{"formula": "Mg2Pb2SSe3", "sg": "P3m1", "xc": "DFT-PBEsol", "me* [m0]": 0.41}